| Formula | Symmetry | Functional | Remark | Mixing energy relative to Fe and Ni in the Fm$\bar{3}$m structure [meV per atom] |
|---|---|---|---|---|
| L12 NiFe$_3$ | Pm$\bar{3}$m | EAM (force field) | doubtful: the cell and its end members may not have kept one structure | -67.81 |
| L10 FeNi | P4/mmm | rSCAN | doubtful: it includes the strain energy of another functional's geometry | -297.9 |